First-principles data

Within PBE0-D3(BJ)//ωB97X-D3(BJ), the gas-phase dissociative electron attachment e⁻ + IrCp(NCMe) → IrCp⁻ + MeCN (NCMe: acetonitrile) (remark: not checked against measurements) is found to have a thermochemical onset at 0 K of 0.80 eV. Within CCSD(T)//ωB97X-D3(BJ), electron-impact dissociative attachment of CuF2 gas forming CuF and F⁻ (remark: not checked against measurements) is found to have a thermochemical onset at 0 K of 0.44 eV. Within ωB97M-V//ωB97X-D3(BJ), the gas-phase dissociative ionization e⁻ + Hf(NH2)2(NMe2)2 → Hf(NH2)2(NMe2)⁺ + NMe2 + 2 e⁻ (remark: not checked against measurements) is found to have a thermochemical onset at 0 K of 9.65 eV. the gas-phase ion-pair formation e⁻ + ZnCl(dmp) → Zn(dmp)⁺ + Cl⁻ + e⁻ (dmp: 3-dimethylaminopropyl) was studied in r2SCAN-D4//ωB97X-D3(BJ) (remark: not checked against measurements), where its thermochemical onset at 0 K equals 7.05 eV. Within PBE0-D3(BJ)//ωB97X-D3(BJ), the gas-phase dissociative electron attachment e⁻ + Ru(allyl)Cl(CO)3 → RuCl(CO)3⁻ + allyl (remark: not checked against measurements) is found to have a thermochemical onset at 0 K of -0.30 eV. the gas-phase dissociative electron attachment e⁻ + CH2=C=CH2 → CH2C≡CH⁻ + H (parent molecule: allene) was studied in B2GP-PLYP-D3(BJ)//ωB97X-D3(BJ) (remark: not checked against measurements), where its thermochemical onset at 0 K equals 2.90 eV. Within PBE0-D3(BJ)//ωB97X-D3(BJ), the gas-phase ion-pair formation e⁻ + InF3(thf) → InF2(thf)⁺ + F⁻ + e⁻ (thf: tetrahydrofuran) (remark: not checked against measurements) is found to have a thermochemical onset at 0 K of 8.60 eV. electron-impact dissociative attachment of VOCl gas forming VO and Cl⁻ was studied in CCSD(T)//ωB97X-D3(BJ) (remark: not checked against measurements; some of this molecule's thresholds have a large triples correction), where its thermochemical onset at 0 K equals 0.93 eV. the gas-phase dissociative ionization e⁻ + SnCl3(OH) → SnCl3⁺ + OH + 2 e⁻ was studied in ωB97M-V//ωB97X-D3(BJ) (remark: not checked against measurements), where its thermochemical onset at 0 K equals 12.27 eV. the gas-phase ion-pair formation e⁻ + WCl5(NEtMe) → WCl5⁻ + NEtMe⁺ (rearranged) + e⁻ was studied in B2GP-PLYP-D3(BJ)//ωB97X-D3(BJ) (remark: not checked against measurements), where its thermochemical onset at 0 K equals 4.47 eV. Within PBE0-D3(BJ)//ωB97X-D3(BJ), the gas-phase dissociative ionization e⁻ + TiCp(OMe) → Ti(OMe) + Cp⁺ + 2 e⁻ (remark: not checked against measurements; a ground state's spin is unsure) is found to have a thermochemical onset at 0 K of 12.74 eV. Within r2SCAN-D4//ωB97X-D3(BJ), the gas-phase dissociative electron attachment e⁻ + ZnMe(CF3) → ZnMe + CF3⁻ (remark: not checked against measurements) is found to have a thermochemical onset at 0 K of 1.48 eV. Within PBE0-D3(BJ)//ωB97X-D3(BJ), electron-impact dissociative attachment of SiO(OH)2 gas forming Si(OH)2 and O⁻ (remark: not checked against measurements) is found to have a thermochemical onset at 0 K of 4.24 eV. the dissociative (e,2e) ionization of gas-phase CoCl(CO) to CO⁺ and neutral CoCl was studied in ωB97M-V//ωB97X-D3(BJ) (remark: not checked against measurements), where its thermochemical onset at 0 K equals 15.78 eV. the gas-phase dissociative ionization e⁻ + SiCl3(NMe2) → SiCl3 + NMe2⁺ + 2 e⁻ was studied in r2SCAN-D4//ωB97X-D3(BJ) (remark: not checked against measurements; a ground state's spin is unsure; the ion is taken intact, though it has a lower isomer), where its thermochemical onset at 0 K equals 12.38 eV. Within r2SCAN-D4//ωB97X-D3(BJ), the gas-phase ion-pair dissociation e⁻ + MoF6 → MoF5⁺ + F⁻ + e⁻ (remark: not checked against measurements) is found to have a thermochemical onset at 0 K of 10.56 eV. the gas-phase dissociative electron attachment e⁻ + Sn(O)Me → SnO⁻ + CH3 was studied in r2SCAN-D4//ωB97X-D3(BJ) (remark: not checked against measurements), where its thermochemical onset at 0 K equals -0.15 eV. the gas-phase dissociative ionization e⁻ + n-C3F7I → n-C3F7 + I⁺ + 2 e⁻ (parent molecule: heptafluoro-1-iodopropane) was studied in PBE0-D3(BJ)//ωB97X-D3(BJ), where its thermochemical onset at 0 K equals 12.46 eV. the gas-phase dissociative ionization e⁻ + InH3(NMe3) → InH3 + NMe3⁺ + 2 e⁻ was studied in CCSD(T)//ωB97X-D3(BJ) (remark: not checked against measurements), where its thermochemical onset at 0 K equals 8.82 eV. Within CCSD(T)//ωB97X-D3(BJ), electron-impact dissociative attachment of WF3 gas forming WF2 and F⁻ (remark: not checked against measurements; a ground state's spin is unsure) is found to have a thermochemical onset at 0 K of 1.87 eV. the gas-phase ion-pair dissociation e⁻ + OsH3 → OsH2⁺ + H⁻ + e⁻ was studied in B2GP-PLYP-D3(BJ)//ωB97X-D3(BJ) (remark: not checked against measurements), where its thermochemical onset at 0 K equals 10.75 eV. Within ωB97M-V//ωB97X-D3(BJ), the gas-phase dissociative ionization e⁻ + FeCpH(CO)2 → FeCpH(CO)⁺ (rearranged) + CO + 2 e⁻ (remark: not checked against measurements) is found to have a thermochemical onset at 0 K of 8.38 eV. the gas-phase dissociative ionization e⁻ + SnMeBr → SnMe⁺ + Br + 2 e⁻ was studied in PBE0-D3(BJ)//ωB97X-D3(BJ) (remark: not checked against measurements), where its thermochemical onset at 0 K equals 10.25 eV. the gas-phase dissociative electron attachment e⁻ + Ir(hfac)(CO) → Ir(CO)⁻ + hfac (hfac: hexafluoroacetylacetonato) was studied in r2SCAN-D4//ωB97X-D3(BJ) (remark: not checked against measurements), where its thermochemical onset at 0 K equals 2.62 eV.